Calculated properties

DFT (r2SCAN) run on Sc2Hf8Sn2N9 (P4/mmm) finished: ΔE_f = -1.7 eV atom⁻¹
DFT (r2SCAN) run on orthorhombic RuIr₂Ga₄Sn (Pnn2) finished: ΔE_f = -0.4 eV atom⁻¹
r²SCAN+rVV10 run on weberite-type Gd₃NbO₇ (Cmcm) finished: ΔE_f = -3.6 eV atom⁻¹
DFT (r2SCAN) run on KNbTeO6 (Ima2) finished: ΔE_f = -2.1 eV atom⁻¹
DFT (r2SCAN) run on rhombohedral K₁₂BiNb₃O₁₆ (R3m) finished: ΔE_f = -2.1 eV atom⁻¹
DFT (r2SCAN) run on Cd2Pt2O7 (Fd-3m) finished: ΔE_f = -0.9 eV atom⁻¹
r²SCAN+rVV10 run on tetragonal TlGaO₂ (I4̄2d) finished: ΔE_f = -1.6 eV atom⁻¹
hybrid DFT (HSE06) run on L21 Ni₂CuSn finished: ΔE_f = -0.2 eV atom⁻¹
r²SCANh run on triclinic MgBe₇Ge₈N₁₆ (P1) finished: ΔE_f = -0.7 eV atom⁻¹
DFT (r2SCAN) run on hexagonal Co₃Ni₂BeGe₃ (P6₃/mmc) finished: ΔE_f = -0.1 eV atom⁻¹
HSE06+D3 run on MoAs2Se (P-1) finished: ΔE_f = -0.3 eV atom⁻¹
hybrid DFT (HSE06) run on monoclinic Na₁₂Nb₄O₁₅(O₂) (Cm) finished: ΔE_f = -2.2 eV atom⁻¹
DFT (r2SCAN) run on monoclinic CaAcAlHfO₆ (P2₁) finished: ΔE_f = -3.6 eV atom⁻¹
DFT (r2SCAN) run on PdPtAu (P4/nmm) finished: ΔE_f = 0.0 eV atom⁻¹
DFT (r2SCAN) run on cubic RbBaZrNbO₆ (F4̄3m) finished: ΔE_f = -3.2 eV atom⁻¹
DFT (r2SCAN) run on tetragonal dizirconium trioxide (P4̄m2) finished: ΔE_f = -3.4 eV atom⁻¹